compound & symmetry & system & method & result \\
\hline
osbornite (TiN) & - & Pd on the Ti site, 12.5% Pd substitution & TASK & density of states N(E) averaged over approximately E$_F$ ± 0.4 eV 0.477 states/eV per atom \\
Cs$_2$PdCuCl$_6$ & I4/mmm, tetragonal & I on the Cl site (next to 1 Cu), on 1 of 24 sublattice sites & DFT (r2SCAN) & density of states N(E) averaged over approximately E$_F$ ± 0.4 eV 0.269 states/eV per atom \\
Mg$_3$Y$_3$PdCuAl & P3, trigonal & neutral O interstitial defect, 27-atom host supercell & DFT (r2SCAN) & density of states N(E) averaged over approximately E$_F$ ± 0.4 eV 0.627 states/eV per atom \\
Bi$_4$SeTe$_5$ & P2/m, monoclinic & - & r2SCAN+D3(BJ) & onset energy of strong light absorption (abs. coeff. 10/μm) 1.357 eV; reflectivity R(λ = 589 nm) 61.89 %; n at 589 nm 6.266; n at 193 nm 1.095; extinction coefficient at 193 nm 1.026 \\